Relaxed structures from a DFT study of Hf on Si's site near the interface of HfO2 on Si(001)

They can include metastable forms and reference structures, such as a clean host or a free molecule. Learned potentials proposed many of the starting structures, and made any amorphous part.

A periodic cell (H4Hf40O90Si103), relaxed in HSE06:
237
Lattice="10.8885 0 0 0 10.8885 0 -0.3885 -0.5417 31.6355" pbc="T T T"
O 1.061 4.083 0.209
O 1.354 9.253 0.178
Si 5.321 10.501 0.251
Si 0.13 10.324 0.442
Si 2.298 2.998 0.506
Si 2.414 8.137 0.712
Si 7.504 3.057 0.763
Si 6.02 4.951 0.845
Si 10.862 5.146 0.79
Si 9.321 9.106 1.601
Si 6.561 1.131 1.71
Si 1.207 1.207 1.684
Si 3.99 4.03 1.788
Si 3.966 9.411 1.876
Si 9.302 3.933 2.024
Si 1.211 6.666 2.042
Si 6.804 6.698 2.151
Si 8.053 10.636 2.977
Si 5.259 2.536 3.146
Si 10.759 2.495 3.179
Si 10.678 8.064 3.242
Si 2.578 10.818 3.165
Si 2.668 5.317 3.262
Si 5.295 8.047 3.273
Si 8.081 5.314 3.473
Si 9.345 1.127 4.47
Si 1.242 3.918 4.533
Si 1.211 9.424 4.536
Si 6.708 9.429 4.522
Si 3.921 1.246 4.577
Si 6.631 3.869 4.594
Si 3.946 6.697 4.637
Si 9.46 6.704 4.709
Si 8.027 2.509 5.893
Si 2.575 2.599 5.941
Si 5.302 5.291 5.945
Si 2.554 8.061 5.931
Si 8.024 8.076 5.946
Si 10.722 10.75 5.902
Si 5.33 10.773 5.892
Si -0.065 5.295 5.956
Si 9.391 3.927 7.231
Si 3.95 9.416 7.249
Si 1.188 1.239 7.262
Si 6.665 1.216 7.307
Si 3.927 3.963 7.319
Si 1.244 6.682 7.33
Si 6.665 6.692 7.271
Si 9.38 9.416 7.315
Si 2.577 -0.112 8.592
Si 10.74 2.61 8.628
Si 8.048 5.324 8.583
Si 5.288 8.048 8.621
Si 8.018 -0.125 8.685
Si 5.306 2.598 8.655
Si 2.594 5.333 8.698
Si 10.738 8.044 8.659
Si 3.902 1.238 9.988
Si 9.387 1.275 10.004
Si 1.195 3.963 10.023
Si 6.684 4.007 9.961
Si 3.964 6.708 10.03
Si 9.372 6.666 10
Si 1.237 9.428 9.973
Si 6.621 9.4 10.014
Si -0.106 -0.079 11.323
Si 8.042 2.682 11.331
Si 7.967 8.002 11.342
Si 5.243 -0.112 11.362
Si 2.562 2.598 11.373
Si 5.334 5.33 11.362
Si 10.74 5.338 11.39
Si 2.586 8.086 11.352
Si 6.593 1.366 12.602
Si 9.368 9.425 12.559
Si 3.949 3.969 12.696
Si 1.253 6.714 12.705
Si 1.212 1.259 12.778
Si 9.379 3.999 12.781
Si 6.642 6.665 12.794
Si 3.895 9.426 12.779
Si 7.999 -0.02 13.777
Si 10.703 8.099 13.94
Si 5.285 2.647 14.107
Si -0.107 2.669 14.144
Si 2.657 5.357 14.062
Si 5.237 8.028 14.122
Si 2.557 -0.085 14.183
Si 8.012 5.318 14.191
Si 6.686 9.552 15.136
Si 9.25 1.265 15.261
Si 9.47 6.735 15.393
Si 1.122 9.376 15.419
Si 3.969 1.274 15.544
Si 1.314 4.056 15.487
Si 6.596 3.986 15.585
Si 3.926 6.669 15.6
Si 8.123 8.32 16.427
Si 1.99 7.564 16.623
Si 10.327 10.567 16.553
Si 5.56 -0.034 16.725
Si 7.698 2.256 16.735
Si 0.333 5.83 16.688
Si 2.913 2.942 16.863
Si 5.144 5.177 17.087
O 9.18 9.463 17.198
O 6.658 1.076 17.289
O 6.987 7.647 17.331
O 4.031 3.992 17.554
H 8.411 2.792 17.92
O 10.565 0.423 18.006
H 2.196 7.977 18.028
O 5.002 9.906 17.96
O -0.043 5.408 18.199
O 2.316 2.326 18.25
O 5.714 5.757 18.51
Hf 5.958 8.031 19.008
Hf 9.187 10.271 19.302
Hf 0.964 1.433 19.442
O 7.684 9.019 19.399
O 1.658 10.344 19.538
O 3.894 7.955 19.566
Hf 3.667 10.056 19.708
O 10.539 2.87 19.776
O 8.055 0.943 19.898
O 4.3 1.126 19.931
O 8.568 6.186 19.863
Hf 10.097 4.892 19.957
O 5.94 3.064 20.067
Hf 3.904 3.236 20.192
O 10.075 8.801 20.312
O 2.455 4.632 20.465
Hf 6.813 5.005 20.457
O 5.467 9.801 20.634
O 8.483 3.82 20.654
O 6.499 7.162 20.72
O 10.459 0.425 20.768
Hf 6.213 0.977 20.781
O 2.056 2.041 21.047
O 4.786 5.131 21.043
Hf 3.298 6.692 21.124
Hf 8.351 7.894 21.173
Hf 9.189 2.057 21.379
O 0.319 5.333 21.54
Hf 0.825 9.644 21.472
O 1.484 7.712 21.562
O 2.917 10.131 21.629
O 7.622 9.923 21.878
O 7.295 1.993 22.206
O 3.974 2.992 22.228
Hf 1.654 3.885 22.281
O 4.417 7.717 22.315
O 9.116 6.415 22.44
O -0.238 2.889 22.549
O 6.871 5.002 22.513
O 5.206 0.561 22.633
Hf 3.163 0.937 22.721
Hf 5.681 9.176 22.747
O 2.973 5.556 22.908
O 10.178 8.801 22.862
Hf 0.137 6.829 22.994
Hf 4.954 4.662 23.186
O 7.386 8.012 23.248
O 1.042 -0.15 23.251
O 9.212 0.836 23.415
O 2.024 2.334 23.687
Hf 8.602 9.821 23.708
Hf 7.82 6.073 24.05
Hf 6.752 1.547 24.113
Hf 0.187 1.577 24.092
O 0.834 5.126 24.081
O 1.605 7.819 24.335
O 5.808 3.281 24.398
O 6.666 10.421 24.371
O 3.279 -0.178 24.464
O 5.741 6.03 24.558
O 4.946 8.646 24.755
O 9.912 6.722 24.858
O 3.609 4.381 24.973
Hf 2.551 6.115 24.989
Hf 1.613 9.678 25.241
O 8.507 4.49 25.297
O 5.147 1.331 25.58
O 0.238 2.953 25.569
O 8.794 9.692 25.707
O 0.72 0.515 25.791
O 7.946 1.609 25.794
Hf 10.524 4.908 25.805
O 7.645 7.126 25.868
Hf 4.725 10.308 25.898
Hf 4.393 3.078 26.149
Hf 5.672 7.324 26.127
O 3.66 6.867 26.527
O 1.417 5.747 26.606
Hf 9.41 7.873 26.575
O 0.308 8.844 26.677
O 2.991 9.607 26.759
Hf 7.823 3.333 26.937
O 5.869 4.075 27.031
O 6.146 9.245 27.072
Hf 7.99 -0.084 27.357
Hf 0.475 1.901 27.368
O 2.699 2.831 27.376
O 9.806 3.512 27.414
O 9.912 6.092 27.559
O 9.797 0.644 27.872
O 4.469 0.425 27.967
O 7.096 1.741 28.099
O 6.009 6.72 28.109
O 8.94 9.052 28.179
Hf 2.507 6.824 28.263
O 1.411 0.332 28.52
Hf -0.093 9.825 28.696
O 7.873 4.416 28.792
Hf 3.067 10.039 28.809
O 0.59 3.104 29.05
Hf 10.189 4.745 29.03
Hf 5.873 4.896 28.973
O 3.756 5.366 28.953
O 4.096 8.31 28.991
O 1.548 8.57 28.984
O 6.895 -0.45 29.201
Hf 2.579 3.672 29.208
Hf 6.186 8.512 29.22
Hf 5.626 1.183 29.344
O 1.244 5.481 29.256
O 4.869 3.069 29.355
O 7.694 7.388 29.999
O 4.276 -0.122 30.555
O 10.25 10.202 30.561
O 2.619 2.338 30.697
H 7.446 2.313 30.928
O 6.142 5.194 31.027
O 9.634 5.277 31.091
H 2.667 6.913 31.188
O 5.808 8.78 31.222
Hf 7.912 6.431 31.554

A periodic cell (H4Hf40O90Si103, charge -1, net moment 1 μB), relaxed in HSE06:
237
Lattice="10.8885 0 0 0 10.8885 0 -0.3885 -0.5417 31.6355" pbc="T T T"
Hf 8.714 7.246 0.085
O 1.192 4.131 0.22
O 1.354 9.288 0.194
Si 5.313 10.585 0.262
Si 2.428 3.059 0.525
Si 0.183 10.414 0.469
Si 7.473 3.117 0.742
Si 2.425 8.174 0.721
Si 5.91 4.949 0.774
Si 0.055 5.147 0.779
Si 6.552 1.202 1.734
Si 1.289 1.273 1.67
Si 9.379 9.32 1.699
Si 9.329 3.954 1.943
Si 4.021 4.054 1.907
Si 6.852 6.739 1.913
Si 3.984 9.448 1.872
Si 1.22 6.708 2.054
Si 8.045 10.762 3.037
Si 10.776 2.53 3.143
Si 2.603 -0.039 3.168
Si 5.263 2.549 3.215
Si 5.358 8.052 3.18
Si 2.664 5.361 3.301
Si 8.065 5.359 3.334
Si 10.696 8.12 3.255
Si 9.372 1.209 4.497
Si 1.231 3.948 4.532
Si 6.709 9.449 4.499
Si 1.236 9.464 4.546
Si 3.928 1.252 4.613
Si 6.664 3.933 4.57
Si 9.428 6.723 4.65
Si 3.991 6.756 4.611
Si 10.732 -0.1 5.904
Si 2.571 2.627 5.941
Si 8.049 2.585 5.899
Si 5.319 5.333 5.93
Si 10.8 5.333 5.93
Si 2.589 8.099 5.924
Si 8.027 8.099 5.922
Si 5.341 10.774 5.9
Si 9.399 3.979 7.249
Si 1.192 1.271 7.27
Si 6.679 1.252 7.284
Si 3.936 3.997 7.299
Si 1.247 6.714 7.296
Si 6.674 6.725 7.267
Si 3.962 9.441 7.269
Si 9.386 9.438 7.296
Si 2.582 -0.082 8.597
Si 5.31 2.624 8.637
Si 10.744 2.642 8.632
Si 8.049 5.364 8.594
Si 5.298 8.069 8.628
Si 10.745 8.069 8.643
Si 8.025 -0.097 8.667
Si 2.593 5.36 8.676
Si 3.912 1.268 9.985
Si 9.39 1.296 9.998
Si 1.205 3.991 10.019
Si 6.685 4.029 9.955
Si 3.964 6.725 10.024
Si 9.382 6.699 10.002
Si 1.238 9.45 9.968
Si 6.631 9.429 10.009
Si -0.105 -0.059 11.32
Si 8.041 2.7 11.325
Si 7.974 8.03 11.342
Si 2.586 8.104 11.345
Si 5.249 -0.089 11.358
Si 2.567 2.622 11.371
Si 5.331 5.345 11.359
Si 10.744 5.36 11.387
Si 6.598 1.383 12.603
Si 9.372 9.447 12.565
Si 3.952 3.987 12.699
Si 1.256 6.732 12.704
Si 1.214 1.278 12.773
Si 9.381 4.015 12.775
Si 6.644 6.682 12.787
Si 3.898 9.442 12.771
Si 8 -0.003 13.784
Si 10.704 8.112 13.941
Si -0.11 2.683 14.142
Si 5.287 2.658 14.107
Si 2.657 5.372 14.062
Si 5.237 8.041 14.117
Si 2.557 -0.072 14.176
Si 8.011 5.331 14.187
Si 6.686 9.56 15.137
Si 9.252 1.278 15.27
Si 9.471 6.743 15.392
Si 1.124 9.387 15.418
Si 3.971 1.279 15.537
Si 1.314 4.066 15.484
Si 6.597 3.996 15.585
Si 3.928 6.681 15.6
Si 8.118 8.322 16.427
Si 1.992 7.576 16.624
Si 10.327 10.571 16.555
Si 5.554 -0.033 16.728
Si 7.694 2.264 16.741
Si 0.335 5.837 16.693
Si 2.909 2.94 16.855
Si 5.137 5.181 17.088
O 9.18 9.463 17.195
O 6.651 1.082 17.284
O 6.985 7.647 17.332
O 4.023 3.994 17.534
H 8.397 2.799 17.931
O 10.571 0.413 18.011
H 2.203 7.992 18.027
O 4.998 9.9 17.956
O 2.303 2.302 18.224
O -0.041 5.409 18.202
O 5.705 5.755 18.511
Hf 5.96 8.014 19.022
Hf 9.2 10.254 19.308
Hf 0.976 1.422 19.448
O 7.694 9 19.404
O 1.663 10.326 19.54
O 3.896 7.929 19.578
Hf 3.671 10.039 19.716
O 10.548 2.858 19.77
O 8.06 0.92 19.894
O 4.318 1.105 19.932
O 8.571 6.169 19.87
Hf 10.101 4.879 19.963
O 5.957 3.045 20.071
Hf 3.928 3.213 20.242
O 10.082 8.782 20.32
O 2.471 4.61 20.486
Hf 6.819 4.982 20.479
O 5.475 9.771 20.629
O 8.493 3.802 20.662
O 6.502 7.141 20.727
O 10.467 0.408 20.766
Hf 6.225 0.933 20.795
O 2.072 2.027 21.046
O 4.8 5.099 21.071
Hf 3.321 6.663 21.149
Hf 8.353 7.881 21.184
Hf 9.191 2.034 21.383
O 0.323 5.325 21.541
Hf 0.837 9.624 21.479
O 1.502 7.691 21.578
O 2.929 10.115 21.632
O 7.616 9.922 21.885
O 7.3 1.963 22.21
O 4.007 2.941 22.256
Hf 1.645 3.867 22.289
O 4.416 7.71 22.326
O 9.121 6.407 22.445
O -0.242 2.873 22.541
O 6.886 4.978 22.522
O 5.208 0.518 22.646
Hf 3.16 0.914 22.75
Hf 5.679 9.166 22.773
O 3.008 5.494 22.944
O 10.186 8.794 22.87
Hf 0.144 6.82 23.01
O 1.061 -0.165 23.241
Hf 4.987 4.604 23.248
O 7.397 8.008 23.25
O 9.225 0.81 23.399
O 2.012 2.325 23.676
Hf 8.601 9.806 23.723
Hf 6.753 1.54 24.129
Hf 0.185 1.55 24.089
O 0.842 5.103 24.072
Hf 7.827 6.056 24.054
O 1.613 7.788 24.343
O 5.895 3.279 24.42
O 6.673 10.412 24.4
O 3.268 -0.18 24.49
O 5.737 6.047 24.532
O 4.945 8.66 24.748
O 9.922 6.715 24.862
Hf 2.584 6.062 24.987
O 3.66 4.333 25.113
O 8.541 4.479 25.267
Hf 1.61 9.641 25.263
O 0.212 2.928 25.542
O 5.129 1.364 25.632
O 8.809 9.667 25.717
O 0.695 0.48 25.786
O 7.968 1.584 25.785
Hf 10.529 4.887 25.797
O 7.647 7.106 25.864
Hf 4.718 10.316 25.918
Hf 5.672 7.331 26.119
Hf 4.41 3.061 26.397
O 3.648 6.916 26.484
O 1.416 5.744 26.59
Hf 9.405 7.846 26.592
O 0.306 8.811 26.697
O 2.978 9.579 26.77
Hf 7.838 3.327 26.917
O 5.992 4.2 26.929
O 6.155 9.236 27.056
Hf 7.983 -0.103 27.349
O 2.512 2.765 27.334
Hf 0.483 1.891 27.358
O 9.826 3.5 27.394
O 9.901 6.067 27.556
O 4.46 0.346 27.946
O 9.785 0.602 27.881
O 7.09 1.733 28.065
O 6.002 6.746 28.094
Hf 2.466 6.808 28.2
O 8.915 9.002 28.215
O 1.401 0.309 28.537
O 4.732 2.983 28.746
O 3.709 5.322 28.718
Hf -0.11 9.815 28.721
O 7.877 4.368 28.806
Hf 3.053 10.006 28.829
Hf 5.875 4.923 28.916
Hf 10.164 4.712 29.034
O 4.114 8.308 29.026
O 1.538 8.555 29.002
O 0.545 3.06 29.099
O 6.859 -0.441 29.171
Hf 2.528 3.678 29.154
O 1.231 5.459 29.217
Hf 5.599 1.182 29.285
Hf 6.188 8.487 29.265
O 7.52 7.191 30.122
O 4.253 -0.053 30.557
O 10.252 10.233 30.583
O 2.785 2.458 30.718
O 5.417 4.818 30.836
H 7.311 2.284 30.889
O 9.784 5.301 31.067
H 2.658 6.944 31.191
O 5.827 8.897 31.229

A periodic cell (H4Hf40O90Si103, charge -2), relaxed in HSE06:
237
Lattice="10.8885 0 0 0 10.8885 0 -0.3885 -0.5417 31.6355" pbc="T T T"
Hf 8.695 7.256 0.135
O 1.184 4.139 0.213
O 1.36 9.278 0.182
Si 5.299 10.586 0.27
Si 2.419 3.065 0.533
Si 0.201 10.414 0.466
Si 2.426 8.168 0.732
Si 7.476 3.1 0.756
Si 5.918 4.928 0.782
Si 0.047 5.149 0.794
Si 6.542 1.193 1.743
Si 1.293 1.271 1.679
Si 9.403 9.327 1.717
Si 4.022 4.048 1.915
Si 6.834 6.718 1.949
Si 3.975 9.452 1.884
Si 9.331 3.944 1.959
Si 1.221 6.703 2.066
Si 8.042 10.762 3.041
Si 2.603 -0.037 3.183
Si 5.262 2.542 3.227
Si 10.78 2.519 3.153
Si 5.345 8.056 3.192
Si 2.671 5.358 3.31
Si 10.705 8.108 3.273
Si 8.078 5.349 3.356
Si 9.374 1.203 4.512
Si 1.237 3.943 4.542
Si 6.715 9.441 4.508
Si 3.929 1.249 4.633
Si 6.666 3.925 4.586
Si 3.992 6.75 4.632
Si 1.238 9.463 4.566
Si 9.434 6.719 4.673
Si 10.729 -0.1 5.921
Si 8.055 2.574 5.913
Si 5.319 5.332 5.945
Si 10.807 5.328 5.941
Si 2.597 8.094 5.94
Si 8.03 8.094 5.935
Si 5.346 10.767 5.909
Si 2.572 2.623 5.955
Si 6.684 1.243 7.296
Si 1.193 1.268 7.286
Si 3.938 3.993 7.313
Si 9.406 3.972 7.261
Si 1.254 6.708 7.31
Si 6.678 6.722 7.284
Si 3.969 9.436 7.284
Si 9.387 9.434 7.312
Si 2.587 -0.086 8.602
Si 5.312 2.618 8.641
Si 10.745 2.637 8.644
Si 8.058 5.361 8.6
Si 5.302 8.062 8.64
Si 10.747 8.061 8.649
Si 8.03 -0.1 8.677
Si 2.6 5.358 8.687
Si 3.914 1.263 9.993
Si 9.391 1.292 10.012
Si 1.208 3.989 10.03
Si 6.689 4.025 9.959
Si 3.968 6.721 10.038
Si 9.389 6.694 10.014
Si 1.242 9.443 9.975
Si 6.634 9.426 10.021
Si -0.102 -0.065 11.319
Si 8.043 2.698 11.326
Si 7.982 8.025 11.34
Si 2.589 8.098 11.349
Si 5.249 -0.088 11.359
Si 2.574 2.616 11.371
Si 5.337 5.338 11.359
Si -0.136 5.359 11.391
Si 6.596 1.384 12.605
Si 9.377 9.442 12.566
Si 3.961 3.976 12.7
Si 1.269 6.722 12.714
Si 1.218 1.272 12.771
Si 9.388 4.014 12.775
Si 6.652 6.677 12.784
Si 3.902 9.441 12.773
Si 8.004 -0.005 13.762
Si 10.71 8.106 13.924
Si -0.102 2.68 14.134
Si 5.288 2.651 14.103
Si 2.67 5.361 14.054
Si 5.242 8.035 14.106
Si 2.56 -0.074 14.17
Si 8.018 5.329 14.178
Si 6.688 9.564 15.121
Si 9.251 1.275 15.252
Si 9.482 6.742 15.378
Si 1.121 9.384 15.403
Si 3.973 1.274 15.54
Si 1.324 4.064 15.484
Si 6.601 3.992 15.574
Si 3.939 6.672 15.591
Si 8.129 8.326 16.398
Si 10.329 10.572 16.53
Si 1.997 7.572 16.598
Si 5.564 -0.037 16.715
Si 7.695 2.257 16.719
Si 0.343 5.839 16.674
Si 2.921 2.946 16.855
Si 5.151 5.176 17.074
O 9.181 9.468 17.192
O 6.656 1.077 17.286
O 7.01 7.648 17.328
O 4.039 3.993 17.557
H 8.403 2.793 17.908
O 10.581 0.414 17.997
H 2.213 7.997 18
O 5.014 9.895 17.961
O -0.042 5.415 18.191
O 2.331 2.325 18.252
O 5.726 5.754 18.505
Hf 5.967 8.013 18.991
Hf 9.201 10.254 19.283
Hf 0.974 1.421 19.427
O 7.688 9.009 19.408
O 1.667 10.33 19.539
O 3.901 7.93 19.577
Hf 3.677 10.036 19.703
O 10.552 2.862 19.767
O 8.06 0.917 19.89
O 4.311 1.106 19.933
Hf 10.106 4.885 19.943
O 8.576 6.179 19.875
O 5.945 3.047 20.069
Hf 3.912 3.215 20.197
O 10.076 8.79 20.317
O 2.461 4.615 20.478
Hf 6.811 4.991 20.453
O 8.487 3.806 20.634
O 5.467 9.784 20.642
O 6.498 7.147 20.713
O 10.467 0.413 20.755
Hf 6.222 0.944 20.785
O 2.062 2.026 21.04
O 4.792 5.108 21.053
Hf 3.321 6.669 21.138
Hf 8.345 7.884 21.173
Hf 9.193 2.043 21.361
O 0.316 5.326 21.537
Hf 0.835 9.631 21.469
O 1.497 7.696 21.575
O 2.927 10.12 21.628
O 7.602 9.929 21.895
O 7.306 1.971 22.2
O 3.988 2.956 22.234
Hf 1.646 3.866 22.274
O 4.414 7.711 22.325
O 9.117 6.415 22.448
O -0.245 2.873 22.536
O 6.878 4.991 22.507
O 5.209 0.543 22.646
Hf 3.161 0.927 22.73
Hf 5.672 9.173 22.767
O 3.004 5.498 22.939
O 10.181 8.798 22.871
Hf 0.142 6.822 23.003
O 1.055 -0.164 23.239
Hf 4.982 4.605 23.227
O 7.385 8.008 23.248
O 9.218 0.809 23.404
O 2.009 2.326 23.672
Hf 8.595 9.806 23.717
Hf 7.816 6.06 24.046
Hf 6.748 1.543 24.112
Hf 0.18 1.554 24.081
O 0.839 5.108 24.072
O 1.616 7.789 24.342
O 5.893 3.28 24.395
O 6.655 10.414 24.405
O 3.273 -0.181 24.475
O 5.729 6.044 24.533
O 4.941 8.65 24.754
O 9.92 6.718 24.863
Hf 2.583 6.061 24.982
O 3.651 4.327 25.109
Hf 1.612 9.649 25.25
O 8.535 4.482 25.265
O 0.201 2.931 25.538
O 5.119 1.372 25.625
O 8.795 9.669 25.715
O 0.698 0.488 25.783
O 7.956 1.586 25.783
Hf 10.524 4.893 25.795
O 7.641 7.106 25.862
Hf 4.722 10.318 25.906
Hf 5.669 7.328 26.125
Hf 4.394 3.058 26.396
O 3.649 6.902 26.493
O 1.412 5.748 26.59
Hf 9.401 7.851 26.586
O 0.3 8.82 26.687
O 2.979 9.583 26.759
Hf 7.831 3.327 26.909
O 5.98 4.194 26.921
O 6.152 9.235 27.059
Hf 7.975 -0.101 27.346
O 2.5 2.77 27.338
Hf 0.474 1.895 27.353
O 9.816 3.507 27.393
O 9.893 6.073 27.558
O 4.46 0.351 27.941
O 9.779 0.607 27.876
O 7.085 1.736 28.068
O 6.018 6.743 28.115
Hf 2.459 6.807 28.202
O 8.914 9.009 28.21
O 1.398 0.312 28.53
O 3.699 5.323 28.743
Hf -0.111 9.819 28.714
O 4.723 2.983 28.752
O 7.869 4.374 28.803
Hf 3.053 10.007 28.82
Hf 5.858 4.909 28.912
Hf 10.142 4.718 29.04
O 4.111 8.309 29.017
O 1.535 8.556 28.99
O 0.527 3.062 29.099
O 6.856 -0.439 29.174
Hf 2.505 3.68 29.162
O 1.214 5.462 29.217
Hf 5.595 1.182 29.29
Hf 6.189 8.492 29.275
O 7.569 7.254 30.163
O 4.247 -0.054 30.551
O 10.259 10.227 30.579
O 2.774 2.464 30.72
O 5.474 4.829 30.843
H 7.305 2.275 30.897
O 9.756 5.308 31.084
H 2.663 6.938 31.202
O 5.805 8.893 31.229

A periodic cell (H4Hf39O90Si104), relaxed in r2SCAN:
237
Lattice="10.8885 0 0 0 10.8885 0 -0.3885 -0.5417 31.6355" pbc="T T T"
O 1.071 4.25 0.115
O 1.265 9.254 0.167
Si 5.333 10.647 0.233
Si 2.248 3.09 0.485
Si 0.026 10.306 0.473
Si 7.411 3.124 0.645
Si 2.389 8.174 0.658
Si 5.801 4.96 0.767
Si 10.858 5.284 0.788
Si 1.183 1.235 1.618
Si 7.133 6.721 1.608
Si 6.568 1.222 1.722
Si 9.219 9.163 1.696
Si 3.985 9.457 1.77
Si 9.311 3.929 1.87
Si 3.932 4.016 1.868
Si 1.224 6.746 2.067
Si 5.518 8.075 2.952
Si 8.091 10.773 3.015
Si 2.603 -0.028 3.097
Si 10.765 2.547 3.108
Si 5.246 2.564 3.18
Si 2.664 5.378 3.283
Si 8.125 5.388 3.251
Si 10.692 8.167 3.25
Si 6.728 9.46 4.437
Si 9.381 1.236 4.475
Si 1.231 3.961 4.508
Si 6.66 3.994 4.493
Si 4.103 6.789 4.467
Si 1.259 9.492 4.513
Si 3.924 1.248 4.568
Si 9.46 6.731 4.625
Si 8.052 2.637 5.843
Si 2.669 8.119 5.83
Si 10.759 -0.071 5.879
Si 2.579 2.632 5.907
Si 10.813 5.339 5.918
Si 5.341 5.371 5.883
Si 8.038 8.108 5.881
Si 5.345 10.771 5.852
Si 6.692 1.273 7.225
Si 9.408 3.992 7.235
Si 1.305 6.734 7.231
Si 6.695 6.743 7.247
Si 3.985 9.447 7.244
Si 1.212 1.286 7.26
Si 3.957 4.016 7.251
Si 9.407 9.452 7.256
Si 2.603 -0.077 8.581
Si 8.044 -0.075 8.625
Si 5.328 2.639 8.6
Si 10.758 2.654 8.621
Si 2.618 5.374 8.643
Si 8.065 5.379 8.583
Si -0.101 8.084 8.594
Si 5.32 8.081 8.615
Si 6.702 4.034 9.942
Si 3.936 1.282 9.965
Si 9.406 1.302 9.984
Si 1.228 4.009 10
Si 3.986 6.731 10.01
Si 9.42 6.715 9.973
Si 6.658 9.448 9.988
Si 1.26 9.456 9.955
Si -0.087 -0.054 11.313
Si 5.275 -0.075 11.347
Si 8.059 2.705 11.32
Si 8.007 8.046 11.324
Si 2.608 8.107 11.34
Si 2.589 2.635 11.361
Si 5.35 5.349 11.355
Si -0.119 5.373 11.377
Si 6.62 1.388 12.611
Si 9.396 9.454 12.57
Si 3.973 3.992 12.709
Si 1.281 6.736 12.71
Si 1.236 1.288 12.769
Si 9.404 4.025 12.769
Si 6.674 6.689 12.777
Si 3.926 9.45 12.763
Si 8.022 0 13.798
Si -0.161 8.114 13.951
Si -0.09 2.692 14.149
Si 5.306 2.658 14.125
Si 2.677 5.373 14.085
Si 5.263 8.046 14.117
Si 2.583 -0.065 14.175
Si 8.036 5.334 14.195
Si 6.712 9.556 15.152
Si 9.271 1.288 15.286
Si 9.503 6.738 15.411
Si 1.155 9.395 15.423
Si 1.335 4.061 15.516
Si 3.99 1.273 15.563
Si 6.623 3.994 15.606
Si 3.957 6.693 15.621
Si 8.15 8.318 16.441
Si 2.019 7.592 16.65
Si 10.367 10.589 16.559
Si 5.576 -0.049 16.75
Si 0.366 5.84 16.73
Si 7.71 2.256 16.777
Si 2.934 2.935 16.893
Si 5.16 5.177 17.107
O 9.218 9.469 17.212
O 6.671 1.064 17.333
O 7.029 7.631 17.363
O 4.042 4 17.562
O 10.616 0.433 18.024
H 8.416 2.798 17.966
O 5.019 9.865 17.982
H 2.216 8.031 18.051
O 2.35 2.301 18.288
O 0.001 5.415 18.254
O 5.726 5.746 18.549
Hf 5.96 7.992 19.021
Hf 9.244 10.24 19.295
O 7.697 9.019 19.419
Hf 1.006 1.416 19.478
O 3.889 7.867 19.616
O 1.667 10.309 19.563
Hf 3.665 9.991 19.715
O 10.593 2.862 19.83
O 8.109 0.918 19.87
O 4.359 1.047 19.946
O 8.584 6.17 19.87
O 5.979 3.043 20.028
Hf 10.122 4.88 19.998
Hf 3.983 3.151 20.319
O 10.097 8.765 20.341
Hf 6.814 4.955 20.459
O 2.505 4.554 20.558
O 5.461 9.681 20.642
O 8.507 3.802 20.693
O 6.501 7.124 20.736
O 10.489 0.398 20.776
Hf 6.279 0.796 20.755
O 2.118 1.998 21.122
O 4.82 5.052 21.146
Hf 8.356 7.858 21.146
Hf 3.328 6.614 21.179
Hf 9.207 2.018 21.397
Hf 0.852 9.618 21.506
O 0.35 5.322 21.584
O 1.523 7.672 21.633
O 2.941 10.082 21.65
O 7.562 10.005 21.889
O 7.263 1.929 22.163
Hf 1.628 3.85 22.33
O 4.164 2.834 22.368
O 9.149 6.429 22.436
O 4.41 7.644 22.381
O 6.897 4.984 22.531
O 5.187 0.426 22.632
O -0.236 2.878 22.581
Hf 3.13 0.878 22.794
Hf 5.647 9.12 22.797
O 10.217 8.811 22.925
O 3.05 5.4 23.024
Hf 0.168 6.812 23.054
O 1.079 -0.121 23.238
O 7.406 8.034 23.217
O 9.294 0.796 23.314
Hf 5.051 4.557 23.317
Hf 8.605 9.838 23.685
O 2.005 2.336 23.763
Hf 6.555 1.463 23.983
Hf 7.824 6.103 24.007
Hf 0.169 1.57 24.139
O 0.831 5.062 24.143
O 1.66 7.72 24.397
O 6.623 10.364 24.436
O 3.276 -0.299 24.469
O 6.252 3.344 24.576
O 5.72 6.04 24.571
O 4.938 8.606 24.804
O 9.935 6.744 24.886
O 8.629 4.482 25.002
Hf 2.609 5.967 25.036
O 3.749 4.238 25.229
Hf 1.639 9.582 25.285
O 4.943 1.417 25.459
O 7.912 1.431 25.588
O -0.006 2.888 25.73
O 8.85 9.697 25.676
O 0.743 0.451 25.791
Hf 10.448 4.909 25.86
O 7.636 7.071 25.879
Hf 4.741 10.316 25.91
Hf 5.664 7.319 26.191
Hf 7.613 3.266 26.354
O 3.631 6.881 26.539
Hf 4.334 2.959 26.59
O 1.397 5.686 26.637
Hf 9.381 7.9 26.566
O 0.338 8.773 26.747
O 3.008 9.566 26.788
O 5.961 4.211 27.054
O 6.21 9.271 27.051
Hf 7.953 -0.07 27.28
Hf 0.499 1.745 27.406
O 2.448 2.741 27.412
O 9.191 3.803 27.469
O 9.905 6.179 27.595
O 4.451 0.461 27.879
O 9.761 0.584 27.879
O 6.98 1.801 27.852
Hf 2.324 6.82 28.181
O 6.047 6.761 28.202
O 8.86 9.018 28.193
O 1.378 0.281 28.582
O 3.582 5.353 28.738
O 4.659 3.019 28.839
Hf -0.134 9.771 28.766
Hf 3.131 10.009 28.85
O 0.322 3.164 28.901
Hf 5.652 4.964 28.989
O 1.581 8.572 29.045
Hf 9.988 4.819 29.052
O 4.263 8.433 29.062
O 6.917 -0.342 29.152
Hf 2.332 3.746 29.19
Hf 5.642 1.237 29.261
O 1.097 5.509 29.269
Hf 6.386 8.541 29.327
O 7.712 4.885 29.776
O 7.811 7.402 30.243
O 4.295 0.035 30.518
O 2.561 2.445 30.649
O 10.147 10.188 30.577
H 7.243 2.238 30.787
O 5.116 4.949 30.881
Si 7.958 6.014 31.026
O 9.661 5.536 31.12
H 2.595 6.942 31.11
O 5.899 8.98 31.22
